Task: estimate the r2SCAN+rVV10 result for the SiO2 (110) (I-42d)/CdF2 (111) (Fm-3m) interface.
Answer: interface separation energy 0.68 J/m2 and interface dipole Δ 0.82 eV

Task: estimate the r2SCAN+rVV10 and r2SCAN result for Cd4Se3Te (space group Pmm2).
Answer: m_pol (holes) 0.54 mₑ